Calculated properties

L10 PdNi, (100)-oriented surface by r2SCAN → γ$_{surf}$ 1.85 J/m2
Cu$_{2}$Ge$_{3}$O$_{8}$ in No. 12, (111)-oriented surface by r2SCAN → γ$_{surf}$ 0.81 J/m2
KRu4O8 in I4/m, (110) surface by r2SCAN → γ$_{surf}$ 1.09 J/m2
Mo2Re2H3 in P-3m1, (0001) surface by r2SCAN → γ$_{surf}$ 2.18 J/m2
Fe$_{7}$Mo$_{2}$Ti$_{4}$ in No. 166, (01$\bar{1}$8)-oriented surface by r2SCAN → γ$_{surf}$ 2.65 J/m2
WTi$_{2}$B$_{2}$C$_{2}$ in No. 187, (20$\bar{2}$3)-oriented surface by r2SCAN → γ$_{surf}$ 2.70 J/m2
Y2Mn3Ni in R-3m, (0001) surface by r2SCAN → γ$_{surf}$ 1.37 J/m2
ordered HfNbMn$_{3}$Ga$_{0.5}$Al$_{0.5}$ in No. 160, (11$\bar{2}$6)-oriented surface by r2SCAN → γ$_{surf}$ 2.16 J/m2
SmGdCrNiSi4 in Pmmn, (010) surface by r2SCAN → γ$_{surf}$ 1.47 J/m2
Si$_{3}$B$_{22}$C$_{4}$ in No. 1, (01$\bar{1}$)-oriented surface by r2SCAN (remark: may be polar) → γ$_{surf}$ 2.60 J/m2
W2AlB2 in Cmmm, (130) surface by PBEsol → γ$_{surf}$ 2.56 J/m2
Ni$_{2}$Fe$_{3}$ in No. 12, (110)-oriented surface by PBEsol → γ$_{surf}$ 2.74 J/m2
Cu$_{3}$AsTe$_{4}$ in No. 121, (110)-oriented surface by r2SCAN+rVV10 → γ$_{surf}$ 0.46 J/m2
SrFe2O4 in P21, (110) surface by r2SCAN+U → γ$_{surf}$ 1.07 J/m2
Pd$_{4}$NiSr in No. 187, (11$\bar{2}$1)-oriented surface by r2SCAN → γ$_{surf}$ 1.33 J/m2
RhNbTa$_{14}$ in No. 65, (001)-oriented surface by r2SCAN → γ$_{surf}$ 2.49 J/m2
MoNbO$_{3}$BrF$_{4}$ in No. 2, (001)-oriented surface by r2SCAN+rVV10 → γ$_{surf}$ 0.07 J/m2
GaSe in P21/c, (001) surface by r2SCAN+rVV10 → γ$_{surf}$ 0.50 J/m2
Li$_{5}$BO$_{4}$ in No. 59, (031)-oriented surface by r2SCAN → γ$_{surf}$ 0.79 J/m2
CuMn$_{2}$ in No. 139, (001)-oriented surface by r2SCAN → γ$_{surf}$ 2.10 J/m2
InCrF6 in R-3, (10-14) surface by r2SCAN → γ$_{surf}$ 1.06 J/m2
Ta$_{7}$OsNi$_{12}$Te$_{12}$ in No. 10, (001)-oriented surface, spin-restricted by r2SCAN+rVV10 → γ$_{surf}$ 0.19 J/m2
InFeO$_{3}$ in No. 33, (112)-oriented surface by r2SCAN (remark: may be polar) → γ$_{surf}$ 1.21 J/m2
MoTaO$_{4}$ in No. 109, (100)-oriented surface by r2SCAN+U → γ$_{surf}$ 1.08 J/m2